DFT results

## Cu2Ga2S3Se (space group C2)
LDA results
calculated E_g (direct): 0.473 eV
measured: CuGaS1.5Se0.5 (alloy, I-42d): optical gap = 2.14 eV (absorption)

## LaScAl2O6 (space group P21/c)
PBE0+D3(BJ) results
calculated E_g (direct): 5.910 eV

## HfF2I2 (space group No. 10), constrained to the HfF2Br2 lattice
HSE06@PBE results
calculated E_g (direct): 2.850 eV

## LiC (space group Immm), -2.25% biaxial strain in the (100) plane, other dimensions held
PBE0@PBE results
calculated E_g (direct): 5.422 eV

## zincblende Si0.5Ge0.5, under biaxial strain of -2.25% in the (001) plane, other dimensions fixed
GW (G₀W₀@PBE) results
calculated E_g (direct): 2.917 eV

## ordered InGa0.5Al0.5S3 (space group No. 187), at 0.5 GPa
GW (G₀W₀@PBE) results
calculated E_g (direct): 0.952 eV

## rhombohedral BaTiO3 (space group R3m), -1% biaxial strain in the (0001) plane
revPBE results
calculated E_g (direct): 3.263 eV
measured: unstrained BaTiO3 (tetragonal, P4mm): smallest direct gap = 3.05 eV (single crystal, 298 K, from k^2 extrapolation, optical absorption edge)

## ordered PbZr0.5Ti0.5O3 (space group No. 123)
PBEsol results
calculated E_g (direct): 2.198 eV